Simulation summary

HfO2 (Pca21), Zr on Hf's site next to a vacancy of O, charge +1, spin 1/2, on the O site with 3 Hf at a mean 2.10 Å, about C1 symmetry, nucleus: Hf with 6 O at 2.01 to 2.22 Å, 3.92 Å from the atom with the most spin | PBEsol on HSE06 geometries (remark: the electron may be partly the host's own; the isotropic part lacks core polarization) | A_iso(¹⁷⁷Hf): 55.1 MHz | dipolar ¹⁷⁷Hf hyperfine coupling constant T (A∥ = a_iso + 2T): 7.40 MHz
reaction Zr(CH3O)(MeCp)2(CH3)* + H* → Zr(CH3O)(MeCp)(CH3)* + MeCpH* on Al-terminated D023-ZrAl3(110), MeCpH: 1-methylcyclopentadiene | optB88-vdW//rev-vdW-DF2 (remark: the same calculation in rev-vdW-DF2 missed its lab check; the path may rise further; only an estimate, as no saddle converged) | Ea relative to separately adsorbed reactants: 1.61 eV
polar orthorhombic (Pca21) HfO2 with Sc on 12.5% of the cation sites and compensating vacancies on 3.12% of the O sites, uniform switching with polar-spacer interchange, (111) film, ε_biax = -2%, one quasirandom Hf28Sc4O62 cell | HSE06 on r²SCAN+rVV10 geometries | calculated energy gap (at the transition state): 4.73 eV
alpha-Al2O3 (R-3c), Nb on Al's site, charge 0, spin 1, about C3 symmetry, nucleus: Al with 6 O at 1.84 to 2.01 Å, 2.78 Å from the atom with the most spin | PBEsol on HSE06 geometries (remark: the isotropic part lacks core polarization) | isotropic ²⁷Al HFCC: -1.29 MHz | axial part b of the aluminum-27 hyperfine interaction (A∥ = A_iso + 2b): 0.55 MHz
α-quartz SiO2(0001) surface with a coverage of 9.7 F per nm², etch step (*O)SiF3 + F(g) → *O• + SiF4(g) (F• breaking the last Si-O back bond, from the Si side; once the site has reacted with 1 HF), 1.44 nm^2 surface supercell | r²SCAN+rVV10 (remark: this method missed its lab check on barriers; semilocal DFT tends to lower or remove radicals' barriers) | intrinsic activation energy (relative to the adsorbed reactant): 0.19 eV | ETS − E_separated reactants: 0.06 eV | reverse barrier from the adsorbed products: 1.17 eV | highest overall barrier between any state and a later state, with the desorption step counted: 0.49 eV
gaseous InF2, name: indium difluoride | binary-encounter-Bethe (BEB) theory on G0W0 levels//ωB97X-D3(BJ) (remark: not checked against measurements) | electron energy at which the ionization cross section peaks: 108 eV
shorted thin-film capacitor of wurtzite-structured Al0.86Sc0.14N(0001) with N-terminated VN(111) as top and bottom electrodes, ferroelectric: 8 cation layers, single domain, ordering: zigzag minority-cation chains, electrodes: rock-salt VN strained to the ferroelectric, interfaces: abrupt | LDA on r²SCAN+rVV10 geometries (remark: the same calculation in HSE06 missed its lab check; an electrode reconstructed) | electron barrier height for polarization directed away from the interface: 2.36 eV | Schottky barrier for electrons ΦBn (P toward the contact): 2.50 eV | EF − EV at the interface that the polarisation points away from: 0.98 eV | p-type Schottky barrier with polarisation pointing towards the interface: 0.84 eV
hydroxylated monoclinic ZrO2(-111), with 4.5 bridging OH per nm², Si atom (bonded to O and 3 C) of intact adsorbed SiMe3(OMe), coverage 0.75 per nm² | PBEsol ΔSCF on r²SCAN+rVV10 geometries (remark: its lab check passed, but had no case like this; a bond of the surface opens) | Si 2p3/2 binding energy (referenced to the vacuum level of the adsorbate-free surface, calibrated to one measured line): 106.10 eV
Si3N4 on the polar faces of GaN, Ga atom (bonded to 4 N at 1.91 to 1.99 Å; 1.9 Å from the defect's centre; 1.3 Å into the GaN from the interface at the N face (000-1) of GaN) at an N dangling bond (backed by three Ga) (charge 0; spin moment 1 μB; 1.0 Å into the GaN from the interface at the N face (000-1) of GaN) in a stack | HSE06 ΔSCF (remark: atoms' shifts narrowly missed their lab check; one small model of the interface; the mean of any spin-split line) | Ga 2p binding energy shift referenced to the average in the interior of defect-free GaN: 0.50 eV
cubic scandia, scandium-site calcium, at the 8a Wyckoff position with 6 O nearest neighbours, average distance 2.12 Å | DD-RSH-CAM | nearest-neighbour Ca–O distance, charge state +2: 2.25 Å | off-center displacement of Ca (charge state +2): 0.06 Å | nearest-neighbour Ca–O distance, charge state +1: 2.25 Å | off-center displacement of Ca (charge state +1): 0.05 Å | nearest-neighbour Ca–O distance, charge state -1: 2.29 Å | off-center displacement of Ca (charge state -1): 0.00 Å
gas-phase ligand exchange WH2Cp2 + SiH2I2 → WHCp2I + SiH3I | ωB97X-D3(BJ) | singlet TS entropy relative to isolated reactants (T = 298 K, p = 1 bar): -166.3 J/(mol K) | ZPE correction to the singlet barrier height measured from the isolated reactants: 2.6 kJ/mol
gas-phase insertion Pt(CH3)3Cp + SiHCl → Pt(SiHClCH3)(CH3)2Cp | ωB97M-V//ωB97X-D3(BJ) (remark: this method missed its lab check on activation energies) | singlet TS enthalpy relative to isolated reactants (T = 298 K): 22.6 kJ/mol